DFT results

crystal, system, functional, remark, result
"GeF3-NH2 + HF2⁻ reaction in water (Ge–N cleavage, cluster model of an oxidized Ge nitride surface)", "3 extra explicit H2O, [etchant] = 1 M, associative pathway", LC-ωPBE-D3(BJ)/SMD//B3LYP-D4, "this method missed its lab check; another path, with a much lower barrier, may be taken instead", ΔG‡ at 25 °C (maximum rise in G from the reactants or any prior minimum) 72.1 kJ/mol; log10 of the per-bond transition state theory rate in s⁻¹ at 25 °C in 1 M etchant 0.2
cleavage of the Ti-O bond in Ti(OSiH3)2(OH)-OSiH3 (a model cluster for Ti silicate) by aqueous H3PO4, "with 3 extra explicit water molecules and 1 M etchant, route where the new group first attaches to the metal", PBE0-D3(BJ)/SMD//B3LYP-D4, "this method missed its lab check; rough, as its top isn't a saddle; the metal has fewer neighbors than in many solids, so may react far more easily than its film; the metal may hold too few waters; ωB97M-V's barriers on metals are below measured ones; forms with a further bridge, which can be much lower, were left out", ΔG‡ at 25 °C (maximum rise in G from the reactants or any prior minimum) 36.8 kJ/mol; log10 of the per-bond transition state theory rate in s⁻¹ at 25 °C in 1 M etchant 6.3
Si–O bond cleavage in Si(OH)3-OSi(OH)3 (a cluster model of SiO2) by H3PO4 in aqueous solution, "4 extra explicit H2O, [etchant] = 1 M, associative pathway", ωB97M-V/SMD//B3LYP-D4, this method missed its lab check, ΔG‡ at 25 °C (maximum rise in G from the reactants or any prior minimum) 75.0 kJ/mol; log10 of the per-bond transition state theory rate in s⁻¹ at 25 °C in 1 M etchant -0.3; log_10 of the per-bond second-order Eyring rate constant (M⁻¹ s⁻¹) at 25 °C in the dilute limit -0.3
HCl-mediated Si–N bond cleavage in the Si(NH2)3-N(SiH3)2 cluster model of SiN_x in water, "3 extra explicit H2O, [preassociated etchant] = 1 M, direct route, no adduct", r2SCAN-D4/SMD//B3LYP-D4, this method missed its lab check; another of the molecules may react from a side branch more easily; ωB97M-V's Si-N barriers are far below those from measured etch rates, ΔG‡ at 25 °C (maximum rise in G from the reactants or any prior minimum) 89.2 kJ/mol; log10 of the pseudo-first-order Eyring rate constant per bond in s⁻¹ at 25 °C and 1 mol/L preassociated etchant -2.8
Hf–O bond cleavage in Hf(OH)3-OHf(OH)3 (a cluster model of HfO2) by HF in aqueous solution, "1 further explicit water, [etchant] = 1 M, path with the metal binding the incoming group first", ωB97M-V/SMD//B3LYP-D4, "this method missed its lab check; the metal has fewer neighbors than in many solids, so may react far more easily than its film; the metal may hold too few waters; ωB97M-V's barriers on metals are below measured ones; forms with a further bridge, which can be much lower, were left out", ΔG‡ at 25 °C (maximum rise in G from the reactants or any prior minimum) 68.1 kJ/mol; log10 of the per-bond transition state theory rate in s⁻¹ at 25 °C in 1 M etchant 0.9
the aqueous cleavage of the Si-Si bond of Si(SiH3)2(OH)-SiH3 (a cluster model of silicon) by NH3, "3 further explicit waters, etchant at 1 mol/L, an alternative to the lowest path found, direct path with no adduct", PBE0-D3(BJ)/SMD//B3LYP-D4, this method missed its lab check, ΔG‡ at 25 °C (maximum rise in G from the reactants or any prior minimum) 121.5 kJ/mol
Si–C bond cleavage in the SiC or SiCO cluster model SiF3-CH2CH2SiH3 by F⁻ in aqueous solution, "3 extra explicit H2O, [etchant] = 1 M, associative pathway", PBE0-D3(BJ)/SMD//B3LYP-D4, this method missed its lab check, "effective activation Gibbs energy at 25 °C (maximum rise above the lowest preceding minimum, reactants and off-path minima included) 123.0 kJ/mol; log10 of the per-bond transition state theory rate in s⁻¹ at 25 °C in 1 M etchant -8.7"
the aqueous oxidation of the Si-Si bond of SiH(OH)2-SiH3 (a cluster model of silicon) by ClO⁻, "3 further explicit waters, etchant at 1 mol/L, an alternative to the lowest path found, one-step oxidation", ωB97M-V/SMD//B3LYP-D4, "this method missed its lab check; rough, as a constrained structure stands in for a saddle; only the oxidant's O transfer was searched, and its Cl transfer may be much faster", ΔG‡ at 25 °C (maximum rise in G from the reactants or any prior minimum) 44.1 kJ/mol